Formula & Case & Method & Remark & F 1s XPS chemical shift referenced to the F atom bonded to Xe in the free XeF2 molecule [eV] \\
\hline
hydroxylated monoclinic ZrO2(-111), with 4.5 bridging OH per nm² & F atom (bonded to Xe) of intact adsorbed XeF2, coverage 0.75 per nm² & PBEsol ΔSCF on r²SCAN+rVV10 geometries & not checked against measurements; at best metastable, as a reacted form is lower; less sure, as electrons probably drifted into a level that the hole pulls down & -1.63 \\
(NH2 + H)/Si(100)-(2×1) (one pair per dimer, all NH2 on one side of the row) & F atom (bonded to Si of the surface; one of 2 alike) of reacted XeF2 (split into Xe (with no bond to the surface) and 2 × F (on Si)), θ = 0.85 nm⁻² & PBEsol ΔSCF on r²SCAN+rVV10 geometries & not checked against measurements; other products may be lower & -1.65 \\